First-principles data

## ordered MoSe0.5S1.5 (P-6m2), at a temperature of 600 K
r2SCAN+rVV10 results
100 × F_cubic/F_harmonic at classical thermal displacements: 16
percentage of the inverse lifetime of heat-carrying phonons due to four-phonon collisions: 4
coherences' conductivity κC as a percentage of total lattice thermal conductivity: 0.00

## NiCo2SiO4 (Cm), at a temperature of 300 K
r2SCAN+U results
100 × F_cubic/F_harmonic at classical thermal displacements: 18
percentage of the inverse lifetime of heat-carrying phonons due to four-phonon collisions: 8
coherences' conductivity κC as a percentage of total lattice thermal conductivity: 2

## PdTi2S6 (P-1), at 600 K
r2SCAN+rVV10 results
100 × F_cubic/F_harmonic at classical thermal displacements: 24
percentage of the inverse lifetime of heat-carrying phonons due to four-phonon collisions: 13
coherences' conductivity κC as a percentage of total lattice thermal conductivity: 7

## CrUSe3 (Pnma), at a temperature of 300 K
r2SCAN meta-GGA results
100 × F_cubic/F_harmonic at classical thermal displacements: 19
percentage of the inverse lifetime of heat-carrying phonons due to four-phonon collisions: 14
coherences' conductivity κC as a percentage of total lattice thermal conductivity: 14

## InSeS (P21/c), at a temperature of 300 K
r2SCAN+rVV10 results
100 × F_cubic/F_harmonic at classical thermal displacements: 19
percentage of the inverse lifetime of heat-carrying phonons due to four-phonon collisions: 9
coherences' conductivity κC as a percentage of total lattice thermal conductivity: 6

## Ag2Sc2GeO6 (C2/m), at 600 K
r2SCAN meta-GGA results
100 × F_cubic/F_harmonic at classical thermal displacements: 23
percentage of the inverse lifetime of heat-carrying phonons due to four-phonon collisions: 22
coherences' conductivity κC as a percentage of total lattice thermal conductivity: 10

## Cu2GaCrO4 (P-3m1), at a temperature of 300 K
r2SCAN+U results
100 × F_cubic/F_harmonic at classical thermal displacements: 16
percentage of the inverse lifetime of heat-carrying phonons due to four-phonon collisions: 11
coherences' conductivity κC as a percentage of total lattice thermal conductivity: 1

## AgCu2VSe4 (P-42m), at 600 K
r2SCAN meta-GGA results
100 × F_cubic/F_harmonic at classical thermal displacements: 29
percentage of the inverse lifetime of heat-carrying phonons due to four-phonon collisions: 30
coherences' conductivity κC as a percentage of total lattice thermal conductivity: 6

## TiMnCoSn (F-43m), at 600 K
r2SCAN meta-GGA results
100 × F_cubic/F_harmonic at classical thermal displacements: 26
percentage of the inverse lifetime of heat-carrying phonons due to four-phonon collisions: 13
coherences' conductivity κC as a percentage of total lattice thermal conductivity: 18

## Zn2FeCr3O8 (R-3m), at 600 K
r2SCAN+U results
100 × F_cubic/F_harmonic at classical thermal displacements: 21
percentage of the inverse lifetime of heat-carrying phonons due to four-phonon collisions: 9
coherences' conductivity κC as a percentage of total lattice thermal conductivity: 3

## Ba2CaIn2P4 (C2/m), at a temperature of 600 K
r2SCAN+rVV10 results
100 × F_cubic/F_harmonic at classical thermal displacements: 28
percentage of the inverse lifetime of heat-carrying phonons due to four-phonon collisions: 14
coherences' conductivity κC as a percentage of total lattice thermal conductivity: 14

## SiAsSe3 (R-3), at a temperature of 300 K
r2SCAN+rVV10 results
100 × F_cubic/F_harmonic at classical thermal displacements: 17
percentage of the inverse lifetime of heat-carrying phonons due to four-phonon collisions: 15
coherences' conductivity κC as a percentage of total lattice thermal conductivity: 8